{"formula": "NaYbCu2F8 (sodium ytterbium copper fluoride)", "sg": "I422", "xc": "r2SCAN", "ΔHf [eV/atom]": -2.82}